First-principles data

Formula  System  Functional  Remark  Result
hydroxylated monoclinic HfO2(-111), with 2.3 terminal OH and 2.3 bridging OH per nm²  N atom (in C8H19N2OW; bonded to C and W, and to Hf of the surface) of the adsorbed product of the step O-W(NtBu)2(NMe2)* + H2O → O-W(NtBu)2(OH)* + HNMe2 (earlier: W(NtBu)2(NMe2)2 binds at O-H and loses NMe2 as HNMe2), coverage 0.76 per nm²  PBEsol ΔSCF on r²SCAN+rVV10 geometries  its lab check passed, but had no case like this; the product may have lower forms  N 1s core ionization energy (relative to the vacuum level of the surface with no adsorbate, calibrated using one experimental peak) 402.43 eV
AlN(10-10) with one NH2 on each surface Al atom and one H on each surface N atom  N atom (in C4H13N2Si; bonded to 2 C and Si; accepting an H bond from N; one of 2 alike) of the adsorbed product of the step N-H* + SiH(NMe2)3 → N-SiH(NMe2)2* + HNMe2, surface coverage 1.08 nm⁻²  PBEsol ΔSCF on r²SCAN+rVV10 geometries  its lab check passed, but had no case like this; the product may have lower forms  N 1s core ionization energy (relative to the vacuum level of the surface with no adsorbate, calibrated using one experimental peak) 402.74 eV; N 1s binding energy shift relative to the substrate peak 1.80 eV
bare (0001) β-Si3N4  N atom (in C11H22HfN3; bonded to 2 C and Hf) of reacted HfCp(NMe2)3 (split into C11H22HfN3 (on N and Si) and H (on N)), surface coverage 0.67 nm⁻²  PBEsol ΔSCF on r²SCAN+rVV10 geometries  its lab check passed, but had no case like this; the surface is metastable, as it has a lower form; other products may be lower  N 1s core ionization energy (relative to the vacuum level of the surface with no adsorbate, calibrated using one experimental peak) 404.11 eV; N 1s binding energy shift relative to the substrate peak 1.30 eV
monoclinic ZrO2(-111) hydroxylated to 4.5 bridged OH groups/nm²  N atom (in C9H17N2O3Zr; bonded to 2 C and Zr, and to Zr of the surface; one of 2 alike) of the adsorbed product of the step O-Zr(C5H5)(NMe2)2* + O3 → O-Zr(C5H5)(NMe2)(NMeCH2-OOOH)* (earlier: ZrCp(NMe2)3 binds at O-H and loses NMe2 as HNMe2), surface coverage 0.75 nm⁻²  PBEsol ΔSCF on r²SCAN+rVV10 geometries  its lab check passed, but had no case like this; the product may have lower forms  N 1s core ionization energy (relative to the vacuum level of the surface with no adsorbate, calibrated using one experimental peak) 402.88 eV
α-cristobalite SiO2(101) with 4.9 Q³ silanols/nm²  N atom (in C12H31GaN3; bonded to 2 C and Ga) of reacted Ga(NEt2)3 (turned into C12H31GaN3 (with H from the slab, on O)), surface coverage 0.61 nm⁻²  r²SCAN ΔSCF on r²SCAN+rVV10 geometries  its lab check passed, but had no case like this; other products may be lower  N 1s core ionization energy (relative to the vacuum level of the surface with no adsorbate, calibrated using one experimental peak) 403.09 eV
structurally distorted (100)-oriented cubic TaN with a bare surface  surface N atom (bonded to 5 Ta, and to Si of the adsorbate; 0.6 Å below the adsorbate-free surface's top heavy atom) beside intact adsorbed Si2H6, surface coverage 0.65 nm⁻²  r²SCAN ΔSCF on r²SCAN+rVV10 geometries  its lab check passed, but had no case like this; the thin slab distorts; the surface is metastable, as it has a lower form; the slab is probably too thin, so it may be 0.4 eV off; at best metastable, as a reacted form is lower  BE(N 1s) relative to the Fermi edge with single-line experimental calibration 397.90 eV; N 1s binding energy shift relative to the substrate peak -0.52 eV; N 1s BE shift from the substrate line (initial-state part only) -0.74 eV; final-state term of ΔE_B(N 1s) relative to the substrate peak 0.22 eV